Calculated properties

HSE06 gives ordered K0.5Na0.5ZnAs (P-3m1, No. 164) a calculated band gap of 1.30 eV.
HSE06 predicts that chalcopyrite ZnSiSb2 has a calculated band gap of 1.18 eV.
r2SCAN gives disilicon dinitride oxide (Cmc2_1, No. 36) a calculated band gap of 5.61 eV.
HSE06 predicts that LiSr2Ac3Al2Ta2O15 (R-3c, No. 167) has a calculated band gap of 5.36 eV.